{"compound": "zircon-type O4SiTh(110) surface", "system": "d_slab = 5.0 Å", "method": "r²SCAN", "mean distance to the nearest neighbour [Å]": 1.753, "distance between the film's outermost nuclei [Å]": 4.324, "shortest distance between two atoms [Å]": 1.621}
{"compound": "CrB-type SiZr(010) surface", "system": "d_slab = 9.9 Å", "method": "GGA-PBEsol", "mean distance to the nearest neighbour [Å]": 2.641, "distance between the film's outermost nuclei [Å]": 7.415, "shortest distance between two atoms [Å]": 2.603}
{"compound": "HfZrAs4", "space_group": "Pmn21", "system": "(100) surface, 7.3 Å film", "method": "GGA-PBEsol", "mean distance to the nearest neighbour [Å]": 2.633, "distance between the film's outermost nuclei [Å]": 6.166, "shortest distance between two atoms [Å]": 2.532}
{"compound": "ordered Ta0.5Nb0.5C(11-20) surface", "space_group": "P-6m2, no. 187", "system": "d_slab = 4.6 Å", "method": "GGA-PBE", "mean distance to the nearest neighbour [Å]": 2.108, "distance between the film's outermost nuclei [Å]": 2.821, "shortest distance between two atoms [Å]": 2.051}
{"compound": "beta-P2W(010) surface", "system": "d_slab = 22.3 Å", "method": "GGA-PBEsol", "mean distance to the nearest neighbour [Å]": 2.270, "distance between the film's outermost nuclei [Å]": 21.30, "shortest distance between two atoms [Å]": 2.146}
{"compound": "orthorhombic GeNi(010) surface", "space_group": "Pnma, no. 62", "system": "d_slab = 5.1 Å", "method": "LDA", "mean distance to the nearest neighbour [Å]": 2.287, "distance between the film's outermost nuclei [Å]": 3.334, "shortest distance between two atoms [Å]": 2.285}
{"compound": "Co2Al3", "space_group": "C2/m", "system": "(100) surface, 3.7 Å film", "method": "GGA-PBEsol", "mean distance to the nearest neighbour [Å]": 2.356, "distance between the film's outermost nuclei [Å]": 2.611, "shortest distance between two atoms [Å]": 2.354}
{"compound": "NiO4W(001) surface", "space_group": "P2/c, no. 13", "system": "d_slab = 9.8 Å", "method": "GGA-PBEsol", "mean distance to the nearest neighbour [Å]": 1.845, "distance between the film's outermost nuclei [Å]": 9.030, "shortest distance between two atoms [Å]": 1.764}
{"compound": "ordered Ba0.5Sr0.5O(110) surface", "space_group": "P4/mmm, no. 123", "system": "d_slab = 5.4 Å", "method": "GGA-PBEsol", "mean distance to the nearest neighbour [Å]": 2.451, "distance between the film's outermost nuclei [Å]": 2.870, "shortest distance between two atoms [Å]": 2.332}
{"compound": "CHf", "system": "film, in (001) orientation,, approx. thickness 12 Å, Ti instead of the outermost Hf", "method": "GGA-PBE", "mean distance to the nearest neighbour [Å]": 2.202, "height between the outermost atoms [Å]": 9.143, "distance from a replaced site to the nearest atom of the rest of the film [Å]": 2.086}
{"compound": "Cu3SbSe4", "space_group": "I-42m", "system": "(100) surface, 14.3 Å film", "method": "GGA-PBE", "mean distance to the nearest neighbour [Å]": 2.416, "distance between the film's outermost nuclei [Å]": 14.07, "shortest distance between two atoms [Å]": 2.330}
{"compound": "As4Fe(001) surface", "space_group": "C2/c, no. 15", "system": "d_slab = 14.8 Å", "method": "GGA-PBEsol", "remark": "doubtful", "mean distance to the nearest neighbour [Å]": 2.310, "distance between the film's outermost nuclei [Å]": 12.77, "shortest distance between two atoms [Å]": 2.212}